DFT results

DFT-HSE06 run on monoclinic calcium nickel oxide CaNi₂O₄ (C2/c, no. 15) finished: computed band gap = 2.43 eV